Calculated properties

Sc4Zr2In2ON in I4/mmm by r²SCAN (remark: without LO-TO splitting) -> ω_max(Γ) 511 1/cm
monoclinic Si3C in C2/m, no. 12, -0.75% biaxial strain parallel to (001) by GGA-PBEsol (remark: without LO-TO splitting) -> ω_max(Γ) 728 1/cm